| formula | system | theory | remark | result |
|---|---|---|---|---|
| O vacancy near the amorphous HfO2/amorphous SiO2 interface | 0.3 angstroms inside the HfO2 (amorphous) from interface 1 | DFT-r2SCAN | one site in one model; a metastable level in HSE06; a lower structure may be missing; the same calculation in HSE06 missed its lab check | defect level (+2/+1) above E_V of a-HfO2 3.11 eV |
| an O vacancy near the interface of amorphous HfO2 on amorphous Al2O3 | 4.2 Å into the amorphous Al2O3 from interface 2, at a site bonded to 3 Al | TASK | one site in one model; a metastable level in HSE06; a nearby site is lower; a lower state of another sort isn't counted; a lower structure may be missing; the same calculation in HSE06 missed its lab check | defect level (+2/+1) above E_V of a-HfO2 3.45 eV |
| S vacancy near the interface of amorphous HfO2 on monolayer MoS2 | z = 1.5 Å into the ML MoS2 from interface 2, site with 3 Mo nearest neighbours | HSE06+D3(BJ) | one site in one model; a broken-symmetry spin state; this method missed its lab check | defect level (-1/-2) above E_V of a-HfO2 2.90 eV; thermodynamic transition level (-1/-2), energy below the conduction band minimum of amorphous HfO2 2.65 eV |
| Se vacancy near the interface of amorphous HfO2 on monolayer WSe2 | z = 1.6 Å into the ML WSe2 from interface 1, site with 3 W nearest neighbours | HSE06+D3(BJ) | one site in one model; this method missed its lab check | defect level (-1/-2) above E_V of a-HfO2 4.02 eV; thermodynamic transition level (-1/-2), energy below the conduction band minimum of amorphous HfO2 1.54 eV |
| O vacancy near the amorphous HfO2/amorphous InGaZnO4 interface | mixed Ga/In coordination (1 Ga, 2 In), 5.2 Å inside a-InGaZnO4 from interface 2 | DFT-HSE06 | one site in one model; one charge is only metastable; the glass itself may hold the carrier; includes a wider rearrangement of the stack; not converged with the cell's size; a lower structure may be missing; this method missed its lab check | defect level (+2/0) above E_V of a-HfO2 2.18 eV; thermodynamic transition level (+2/0), energy below the conduction band minimum of amorphous HfO2 3.38 eV |
| H interstitial near the Si(001) interface with HfO2 | 0.3 Å into the Si from interface 1, the upper (001) face of Si against HfO2, bonded to 1 O at charge +1, bonded to 2 Hf at charge -1 | DFT-HSE06 | one site in one model; one charge is only metastable; a lower state of another sort isn't counted; its depth differs with its charge; this method missed its lab check | defect level (0/-1) above E_V of a-HfO2 1.95 eV; thermodynamic transition level (0/-1), energy below the conduction band minimum of amorphous HfO2 3.61 eV |
| a Ge dangling bond (backed by three Ge) near the interface of HfO2 on Ge(001) | 0.6 Å into the Ge from interface 2, the lower (001) face of Ge against HfO2 | DFT-HSE06 | one site in one model; one charge is only metastable; this method failed its lab check on Si and SiC | defect level (0/-1) above E_V of a-HfO2 1.76 eV; thermodynamic transition level (0/-1), energy below the conduction band minimum of amorphous HfO2 3.80 eV |
| substitutional Ga on an Hf site near the amorphous HfO2/amorphous InGaZn4O7 interface | a-HfO2 side, 3.8 Å from interface 1, site with 7 O nearest neighbors | DFT-HSE06 | one site in one model; a metastable level; includes a wider rearrangement of the stack; not converged with the cell's size; its depth differs with its charge; this method missed its lab check | defect level (0/-1) above E_V of a-HfO2 1.01 eV; thermodynamic transition level (0/-1), energy below the conduction band minimum of amorphous HfO2 4.55 eV |